- CuTiHf (space group P4/mmm): r²SCAN reflectance dip wavelength 740 nm, dip reflectivity R_dip 55 %
- ZrCoNaSe₃ (space group P2₁/m): r²SCAN electron effective mass along b 0.32 m_e, conduction-band effective mass along the bc-plane normal 0.66 m_e, electron m* (∥ c) 2.0 m_e
- GaCuPd₂ (space group P4/mmm): r²SCAN reflectivity (450 nm) 55 %, reflectivity (550 nm) 61 %, reflectivity (633 nm) 62 %, reflectivity (650 nm) 63 %
- SnMnAc₂O₆ (space group C2/m): r2SCAN+U shifted to the HSE06 gap threshold energy for direct absorption of 1 per micrometer 4.12 eV, calculated absorption onset energy minus bandgap 1.10 eV, threshold energy for direct absorption of 10 per micrometer 4.85 eV, direct-transition absorption coefficient α(589 nm) 0.00 per μm, photovoltaic efficiency limit of a 0.5 μm film from direct optical transitions 0.4 %